Simulation summary

| Compound | Theory | Minimum bond length from adsorbed-species carbon to surface iridium [Å] | Longest carbon-carbon bond length in the adsorbate [Å] | d_max(C-H) within the adsorbate [Å] |
|---|---|---|---|---|
| adsorbed CH₂CCHC on Ir(100) | rev-vdW-DF2 | 1.97 | 1.48 | 1.11 |